DFT-LDA gives the (100) surface of Cs3Rb2I5 [C2/m] (7.6 Å film) (remark: doubtful: it includes the strain energy of another functional's geometry) a surface energy of 0.3 J/m².
GGA-PBEsol gives the (010) surface of BaCu2Al [Pmmn] (3.5 Å film) a surface energy of 1.0 J/m².
DFT-LDA gives a (110)-oriented Sr4Mg3Ag surface [P4/mmm] (11.4 Å film) (remark: doubtful: it includes the strain energy of another functional's geometry) a surface energy of 0.7 J/m².
TPSS predicts that the (11-20) surface of Ba2SH2 [P-3m1] (8.9 Å film) (remark: doubtful: it includes the strain energy of another functional's geometry) has a surface energy of 0.5 J/m².
DFT-LDA predicts that a (100)-oriented AgBiSTe surface [P4/nmm] (4.7 Å film) (remark: doubtful: it includes the strain energy of another functional's geometry) has a surface energy of 0.3 J/m².
r2SCAN+SOC gives a (001)-oriented Ta3Au2 surface [I4/mmm] (22.8 Å film) a surface energy of 1.9 J/m².
GAM gives a (010)-oriented Ag2Au2AsF surface [Fdd2] (7.1 Å film) (remark: doubtful: it includes the strain energy of another functional's geometry) a surface energy of -0.2 J/m².
r2SCAN+rVV10 gives a (100)-oriented CoAu2Zn5 surface [I4/mmm] (9.8 Å film) (remark: doubtful: it includes the strain energy of another functional's geometry) a surface energy of 1.5 J/m².
PET-OMat-S (machine-learned potential) gives a (001)-oriented LiCeSn2 surface [Cmcm] (6.8 Å film) a surface energy of 0.5 J/m².
DFT-LDA predicts that a (0001)-oriented Ni2InGa2 surface [P-3m1] (9.7 Å film) (remark: doubtful: it includes the strain energy of another functional's geometry) has a surface energy of 1.6 J/m².
GGA-PBEsol gives a (010)-oriented Y2NiGe surface [P2_1/m] (8.2 Å film) a surface energy of 1.4 J/m².
r2SCAN+SOC gives the (100) surface of YAgS2 [P2/m] (13.0 Å film) (remark: doubtful: it includes the strain energy of another functional's geometry) a surface energy of 0.4 J/m².
r²SCAN predicts that a (111)-oriented Ca2Rh6B surface [Fm-3m] (18.7 Å film) has a surface energy of 1.6 J/m².
GGA-PBEsol gives a (110)-oriented MgMnAu2 surface [Fm-3m] (9.0 Å film) a surface energy of 1.2 J/m².
GGA-PBEsol predicts that a (11-20)-oriented VTa2NbC4 surface [R3m] (7.7 Å film) has a surface energy of 3.5 J/m².
SevenNet-l3i5 (machine-learned potential) gives a (100)-oriented RhGeO4 surface [Cmmm] (12.6 Å film) a surface energy of 0.6 J/m².